| Formula | Symmetry | Functional | Result |
|---|---|---|---|
| dellaite (Ca6Si3O11(OH)2) | - | DFT-r2SCAN | E_f -3.05 eV/atom |
| CaAlSi | P6_3/mmc, no. 194 | DFT-r2SCAN | real permittivity ε′ at 633 nm 7.3; imaginary part of the dielectric constant at a wavelength of 633 nm 12 |